Compound & Case & Functional & Remark & Result \\
\hline
gas-phase reaction WO2H2 → WO2H + H & - & r²SCAN-D4//PBE0-D3(BJ) & not checked against measurements & DH_298 (bond dissociation enthalpy) 332.6 kJ/mol \\
hydrogenated amorphous silicon carbonitride (SiCN:H) with 39% H (modelled as Si36N22C28H54) & reaction Si-CH3 + NH3 → Si-NH2 + CH4 of one molecule with one Si-CH3 bond, at one 1.87 Å bond picked as typical, with the attacked Si bonded to 2 N and 2 C, and the leaving C to 3 H and 1 Si at angles of 110°, 111° and 113° to the bond & r²SCAN on r²SCAN+rVV10 geometries & the same calculation in r2SCAN+rVV10 missed its lab check on reaction energies; the glass is a bond-switching model & ΔEr (free gas + empty glass → reacted glass + free gaseous byproduct, < 0 if favorable) -0.80 eV \\